{"compound": "Hg6 O7 Si2", "system": "freestanding sheet, ε = +2.4% along the shortest lattice translation, zero transverse strain", "method": "PBE", "calculated band gap [eV]": 1.9}
{"compound": "Ag1 Ir3 Ni2", "space_group": "P3m1", "method": "r2SCAN", "net magnetic moment [μB/atom]": 0.3}
{"compound": "In1 O3 Sc1", "space_group": "C2/m", "system": "+3% (010) biaxial strain, out-of-plane dimension fixed", "method": "PBE", "mean in-plane stress, positive in tension [GPa]": 8.752}
{"compound": "Al2 Ir1", "space_group": "I4/mcm", "system": "fixed Al2Cu cell", "method": "PBE", "resistivity times mean free path, ρλ (mean over directions) [10⁻¹⁶ Ω m²]": 8.282, "resistivity times mean free path, ρλ (in the basal plane) [10⁻¹⁶ Ω m²]": 7.845, "resistivity times mean free path, ρλ (along c) [10⁻¹⁶ Ω m²]": 9.322}
{"compound": "Co4 Mn1 Ni3", "space_group": "P-4m2", "system": "under biaxial strain of +1.5% in the (100) plane", "method": "MEAM (force field)", "energy relative to the unstrained cell [meV/atom]": 3.724, "mean in-plane stress, positive in tension [GPa]": 3.488}
{"compound": "Ge3C", "space_group": "C2/m", "method": "PET-MAD-S 1.6 (machine-learned potential)", "volume [Å³/atom]": 17}
{"compound": "Al1 As1 B1 Bi1", "space_group": "P3m1", "method": "PBE", "remark": "without LO-TO splitting", "highest zone-center phonon frequency [cm-1]": 570}
{"compound": "Gd2EuO3", "space_group": "Imm2", "system": "+3% uniaxial strain along [100]", "method": "r2SCAN", "net magnetic moment [μB/atom]": 0.0}
{"compound": "S1 Se7 Sn2 W2", "space_group": "P3m1", "method": "r2SCAN", "remark": "doubtful: it includes the strain energy of another functional's geometry", "formation energy [eV/atom]": -0.3}
{"compound": "C1 Ni1 O3", "space_group": "R-3c", "system": "nonmagnetic calculation", "method": "PBE", "energy relative to the ferromagnetic start [meV per Ni atom]": 733.6}
{"compound": "O6 Pb2 Ti1 Zr1", "space_group": "Amm2", "system": "ε_[100] = +1%, uniaxial", "method": "LDA", "volume [Å³/atom]": 13}
{"compound": "Al1 Cs2 Ga1 S4", "space_group": "C2", "system": "under biaxial strain of -2.4% in the (001) plane", "method": "rev-vdW-DF2", "mean electron effective mass [m_e]": 0.37}
{"compound": "Al5 As3 Ga1 P3", "space_group": "Cm", "method": "PET-OMat-S (machine-learned potential)", "remark": "without LO-TO splitting", "highest zone-center phonon frequency [cm-1]": 417}
{"compound": "Mo1 O6 W1", "space_group": "P21/m", "method": "optB88-vdW", "hole mass (harmonic mean over directions) [m_e]": 1.768}
{"compound": "cinnabar-type HgSe", "system": "under biaxial strain of +3% in the (10-10) plane", "method": "HSE06@PBE", "calculated band gap [eV]": 1.1, "measured": "unstrained HgSe (F-43m): band gap = 0.0 eV (zero-gap material)"}
{"compound": "Ge1 O4 Sn1", "space_group": "Cmmm", "system": "+2% (001) biaxial strain, out-of-plane dimension fixed", "method": "PET-OMat-S (machine-learned potential)", "lowest optical phonon at the zone centre (negative if imaginary) [cm⁻¹]": 108.2}